Q: What does PBEsol at r2SCAN's lattice give for Li incorporated on the Ga sublattice in beta-Ga$_2$O$_3$ (space group C2/m, No. 12) (charge +1, at a 4-fold site of Ga, Cs symmetry) (remark: the ground state's spin is unsure)?
A: The mean distance from Li to 3 O neighbours (for the defect's Li) is 1.893 Å.